DFT results

With r²SCAN+rVV10, we obtain for the band of the bend of OH bonded to Hf and Si (mixed with the bend of OH bonded to Si; motion of the slab's own bonds; 2 modes per cell) at the reacting site before the step Hf-O-H* + SiH3(NiPr2) → Hf-O-SiH3* + HNiPr2 (earlier: HfCl4 binds at O-H and loses Cl as HCl, then H2O replaces the grafted group's Cl with OH, releasing HCl (three times)) on α-cristobalite SiO2(101) with a single-silanol density of 4.9 nm⁻² (simulation cell of 1.6 nm²) (remark: not checked against measurements) an IR band intensity per simulation cell (electric field along the surface normal) of 16 km/mol.

With DFT (PBEsol), we obtain for the band of the twist of SiH2 bonded to C and Ge (mixed with the rock of CH3 bonded to Si; one mode per cell) at the reacting site after the step SiH3CH3(g) → SiH2CH3* + H* (at the two atoms of one dimer (bare Ge and bare Ge)) on otherwise H-covered Si(001)-2×1 (2.4 nm² cell) (remark: not checked against measurements; the product may have lower forms) an IR band intensity per simulation cell (electric field along the surface normal) of 0.0 km/mol.